Nd2O2S (P-3m1) by PBEsol → maximum local spin moment 2.866 Bohr magnetons
Ir2 Pd1 Y4 (R-3m, no. 166), Zr_Y center (7-fold site), sublattice concentration 1/16 by PET-OMat-S (machine-learned potential) → substitutional energy 0.3 eV
Cr5 Mg1 Se5 Te3 (Cm, no. 8) by r2SCAN → atomic volume 22 Å³/atom
C3 N4 Nb6 Ta1 (Cm, no. 8), neutral Vac_Nb center (site 4 of 6), simulation box of 42 atoms by HSE06 → electronic density of states near the Fermi level (within about 0.4 eV) 0.294 states/eV per atom
As2 Cd1 (I4_122, no. 98), W_Cd center, sublattice concentration 1/8 by BLYP (remark: doubtful: it includes the strain energy of another functional's geometry) → substitutional energy 3.4 eV
Cr2 O3 (010) surface (Immm, no. 71), film 7.7 angstroms in thickness by PBEsol (remark: not the ground state) → magnetization M 1.2 μB/atom
N6 Ta1 Ti5 (010) surface (C2/m, no. 12), film 13.5 angstroms in thickness by r2SCAN → work function 3.1 eV
Ag1 Cr1 Sr1 Te3 (010) surface (P2_1/m, no. 11), film 8.4 angstroms in thickness by LDA+U (remark: doubtful: it includes the strain energy of another functional's geometry) → E_surf 0.6 J m⁻²
Ni1 Sb2 Tb1 (100) surface (P4/nmm, no. 129), film 4.3 angstroms in thickness by PBEsol → work function 4.1 eV
O1 Ti2 Zn1 (001) surface (Cmcm, no. 63), film 10.3 angstroms in thickness by HSE06 → electronic density of states near the Fermi level (within about 0.2 eV) 0.410 states/eV per atom
CsAsH (C2/m), (010) surface, 14.1 Å film by PBEsol → CBM depth below vacuum 2.3 eV
MgZnGeO4 (Imma) by PBEsol → mean Zn–neighbor distance (6 nearest neighbors) 2.092 Å